Calculated properties

crystal; symmetry; theory; lowest q = 0 optical phonon wavenumber at the r2SCAN+U level (negative for an unstable mode) [cm⁻¹]; r2SCAN+U wavenumber of the highest optical mode at Γ excluding the non-analytical term [cm⁻¹]; min ωph(q) over cell-doubling q (r2SCAN+U, < 0 if imaginary) [cm⁻¹]; wavenumber of the largest imaginary mode at the r²SCAN+U level (written as negative, 0 if absent) [cm⁻¹]; maximum phonon frequency ω_max calculated with r²SCAN+U [cm⁻¹]; average phonon frequency (r2SCAN+U) [cm⁻¹]
Mg4NiO5; R-3m; harmonic phonons (r2SCAN+U, with PBEsol+U's Born charges); 70; 711; 35; 0; 717; 386